Calculated properties

We ran GGA-PBEsol on Cs2AgCoI4Cl2 (C2/m) and found that its energy of mixing from Cs2AgCoCl6 and Cs2AgCoI6 in the P-3m1 structure is 4.536 meV/atom.